We ran optB88-vdW on FeRh6Pd [Pmm2, no. 25] (remark: not the ground state) and found that its net magnetic moment is 0.44 μB per atom.
We ran GAM on A-type Dy2O3 and found that its net magnetic moment is 2.00 μB per atom.
When MnFePtPd [Imm2, no. 44] (in the MnFePtNi lattice) is calculated with MS-PBEl, the net magnetic moment is 0.00 μB per atom.
When Mn2IrRh2PtAl2 [P-4m2, no. 115] (ordering with P-4m2 symmetry, 67% of pairs unlike) is calculated with PBEsol, the net magnetic moment is 1.11 μB per atom.
We ran PBEsol on AlCo3Ag [R3m, no. 160] and found that its net magnetic moment is 0.77 μB per atom.
When MnPb3O8 [R-3m] is calculated with LDA+U, the net magnetic moment is 0.25 μB per atom.
We ran PBEsol on MnFe3Al2 [Cmmm, no. 65] (at 2 gigapascals) and found that its net magnetic moment is 0.26 μB per atom.
We ran OFR2 on TaCrIr6 [P4/mmm, no. 123] and found that its net magnetic moment is 0.18 μB per atom.
We ran PBEsol on MgInFeCl6 [P312, no. 149] and found that its net magnetic moment is 0.43 μB per atom.
When CoAuCu4 [Pmmm] is calculated with LDA, the net magnetic moment is 0.23 μB per atom.
When LuVPO [Pmma, no. 51] (in the LuVAsO lattice) is calculated with r2SCAN, the net magnetic moment is 0.00 μB per atom.
We ran HSE06 on ordered MnSe0.5Te0.5 [Pmmn, no. 59] (under biaxial strain of +1% in the (001) plane) (remark: not the ground state) and found that its net magnetic moment is 2.50 μB per atom.
When ScMn2Ga4 [I4/mmm, no. 139] is calculated with WC, the net magnetic moment is 0.59 μB per atom.
We ran HSE06 on BaCoNi3O8 [R-3m] and found that its net magnetic moment is 0.08 μB per atom.
We ran PBEsol on Na2Fe2OSe2 [I4/mmm, no. 139] (spiral magnetic structure, 90° turn angle) and found that its net magnetic moment is 0.00 μB per atom.
When Fe7Co3PdNi3 [P4mm] is calculated with r²SCAN-L, the net magnetic moment is 1.87 μB per atom.